Simulation summary

ellisite (AsS3Tl3) by PBEsol → E_form -0.29 eV per atom
Ni2Pd4SnSr2 in C2, no. 5 by optB86b-vdW (remark: doubtful: it includes the strain energy of another functional's geometry) → E_form -0.39 eV per atom
Al2CaPt7Sr2 in R-3m, no. 166 by PET-OMAD-S (machine-learned potential) → E_form -0.94 eV per atom
Np3Sb4Y in Pm-3m, no. 221 by r²SCAN → E_form -1.08 eV per atom
Cu2HgS3SeSn in Cm, no. 8 by SOGGA → E_form -0.29 eV per atom
beta-CNb2 by HSE06 (remark: doubtful: it includes the strain energy of another functional's geometry) → E_form -0.65 eV per atom [experiment: CNb2 (α, orthorhombic): formation enthalpy = -186.3 kJ/mol]
Ba2GeAs2 in P21/c by PET-OMAD-S (machine-learned potential) → E_form -0.88 eV per atom
HfMo9Ti2 in Immm, no. 71 by r²SCAN+SOC → E_form -0.11 eV per atom